DFT results

EAM (force field) gives Fe$_3$Co (space group No. 65) a volume of 12 Å³/atom.